Calculated properties

transition-state theory on HSE06-D3(BJ)//r2SCAN+rVV10 predicts that the reaction O-H* + Hf(MeCp)2Me2 → O-Hf(MeCp)2Me* + CH4 (Hf(MeCp)2Me2 = dimethylbis(methylcyclopentadienyl)hafnium) at a full inhibitor layer of (dimethylamino)trimethylsilane (bound by SiMe3(NMe2) + H* → SiC3H9* + C2H7N; 2.8 per nm²), less one molecule per cell, on amorphous SiO2 with 4.1 OH per 100 Å² of surface (cell footprint 1.45 nm², gas pressure set to 10 Pa) (remark: not checked against measurements; one patch of a glass that a learned potential made; the slab has a lower form; with estimated vibrations) has an Arrhenius activation energy referenced to the adsorbed state at 250 °C of 1.22 eV, a log10(k/s⁻¹) from the adsorbed state at 250 °C of 0.5, a log10 of the back-reaction rate constant in s⁻¹ at 250 °C of -5.7 and a log10 of the reaction probability per impingement at T = 250 °C of -9.8. transition-state theory on optB88-vdW//r2SCAN+rVV10 predicts that the reaction [C6H4N3]* + HfCl4 → Cl* + [C6H4N3]HfCl3 at a full inhibitor layer of benzotriazole (bound by benzotriazole + NH2* → C6H4N3* + NH3; 3.4 per nm²) on amorphous Si3N4, surface groups: 4.3 NH2/nm² + 4.3 NH/nm² (cell footprint 1.16 nm², gas pressure set to 10 Pa) (remark: not checked against measurements; its edge-sharing tetrahedra may be unusually reactive; one patch of a glass that a learned potential made; the slab has a lower form; with estimated vibrations) has an Arrhenius activation energy referenced to the adsorbed state at 250 °C of 1.82 eV, a log10(k/s⁻¹) from the adsorbed state at 250 °C of -6.8, a log10 of the back-reaction rate constant in s⁻¹ at 250 °C of -1.3 and a log10 of the reaction probability per impingement at T = 250 °C of -17.1. transition-state theory on rev-vdW-DF2//r2SCAN+rVV10 gives the reaction Ru(tmm)(CO)3 → C7H5O3Ru* + H* (by C-H scission; Ru(tmm)(CO)3 = tricarbonyl(trimethylenemethane)ruthenium) at a full inhibitor layer of trimethoxy(propyl)silane (bound by Si(nPr)(OMe)3 → SiC6H15O3* + ½ H2; 1.9 per nm²) on bare Ru(0001) slab (cell footprint 1.57 nm², gas pressure set to 10 Pa) (remark: not checked against measurements; an unconfirmed saddle; the inhibitors move aside, over an unknown barrier; with estimated vibrations) an Arrhenius activation energy referenced to the adsorbed state at 250 °C of 0.70 eV, a log10(k/s⁻¹) from the adsorbed state at 250 °C of 5.7, a log10 of the back-reaction rate constant in s⁻¹ at 250 °C of 7.2 and a log10 of the reaction probability per impingement at T = 250 °C of -8.9. transition-state theory on r2SCAN+rVV10 gives the reaction HfCl4 → HfCl3* + Cl* at a full inhibitor layer of benzenethiol (bound by PhSH → C6H5* + S* + ½ H2; 2.0 per nm²) on bare W(110) slab (cell footprint 1.48 nm², gas pressure set to 10 Pa) (remark: not checked against measurements; with estimated vibrations) an Arrhenius activation energy referenced to the adsorbed state at 250 °C of 0.18 eV, a log₁₀ of the Arrhenius prefactor for the surface reaction starting from the adsorbed state, in s⁻¹, at 250 °C of 13.1, a log10(k/s⁻¹) from the adsorbed state at 250 °C of 11.3, a log10 of the back-reaction rate constant in s⁻¹ at 250 °C of 11.5 and a log10 of the forward rate per site in s⁻¹ at 250 °C, ignoring the reverse reaction of 4.1. transition-state theory on rev-vdW-DF2//r2SCAN+rVV10 gives the reaction SiMe3(NMe2) → C5H14NSi* + H* (by C-H scission, on the surface's metal atoms; SiMe3(NMe2) = (dimethylamino)trimethylsilane) on clean TiN (100) facet (cell footprint 1.16 nm², gas pressure set to 10 Pa) (remark: this method missed its lab check on sticking probabilities) an Arrhenius activation energy referenced to the adsorbed state at 250 °C of 1.40 eV, a log10(k/s⁻¹) from the adsorbed state at 250 °C of -1.2, a log10 of the back-reaction rate constant in s⁻¹ at 250 °C of 2.6 and a log10 of the reaction probability per impingement at T = 250 °C of -12.1. transition-state theory on ωB97M-V//r2SCAN+rVV10 gives the reaction O-H* + Hf(NMe2)4 → O-Hf(NMe2)3* + HNMe2 (Hf(NMe2)4 = tetrakis(dimethylamido)hafnium) at a full inhibitor layer of pyrrole (bound by pyrrole + OH* → C4H4N* + H2O; 3.3 per nm²) on amorphous HfO2 with 6.7 OH per 100 Å² of surface (cell footprint 1.19 nm², gas pressure set to 10 Pa) (remark: not checked against measurements; an unconfirmed saddle; one patch of a glass that a learned potential made; with estimated vibrations) an Arrhenius activation energy referenced to the adsorbed state at 250 °C of 0.74 eV, a log10(k/s⁻¹) from the adsorbed state at 250 °C of 0.6, a log10 of the back-reaction rate constant in s⁻¹ at 250 °C of 10.0 and a log10 of the reaction probability per impingement at T = 250 °C of -8.7. transition-state theory on r2SCAN+rVV10 predicts that the reaction Mo(NtBu)2(NMe2)2 → Mo(NtBu)2(NMe2)* + NMe2* (Mo(NtBu)2(NMe2)2 = bis(tert-butylimido)bis(dimethylamido)molybdenum) at a full inhibitor layer of 3-hexyne (bound by hexyne → C6H9* + ½ H2; 3.3 per nm²) on bare Mo(110) slab (cell footprint 1.54 nm², gas pressure set to 10 Pa) (remark: not checked against measurements; from a constrained structure, not a true saddle; with estimated vibrations) has an Arrhenius activation energy referenced to the adsorbed state at 250 °C of 3.79 eV, a log₁₀ of the Arrhenius prefactor for the surface reaction starting from the adsorbed state, in s⁻¹, at 250 °C of 8.5, a log10(k/s⁻¹) from the adsorbed state at 250 °C of -28.0 and a log10 of the reaction probability per impingement at T = 250 °C of -41.1. transition-state theory on HSE06-D3(BJ)//r2SCAN+rVV10 predicts that the reaction O-H* + Mo(NMe2)4 → O-Mo(NMe2)3* + HNMe2 (Mo(NMe2)4 = tetrakis(dimethylamido)molybdenum) at a full inhibitor layer of bis(dimethylamino)dimethylsilane (bound by SiMe2(NMe2)2 + H* → SiC4H12N* + C2H7N; 1.8 per nm²) on amorphous Al2O3 with 7.2 OH per nm² (1.11 nm² cell, gas at 10 Pa) (remark: not checked against measurements; from a constrained structure, not a true saddle; one patch of a glass that a learned potential made; the slab has a lower form; with estimated vibrations) has an Arrhenius activation energy referenced to the adsorbed state at 250 °C of 0.95 eV, a log10(k/s⁻¹) from the adsorbed state at 250 °C of 0.2 and a log10 of the reaction probability per impingement at T = 250 °C of -13.0.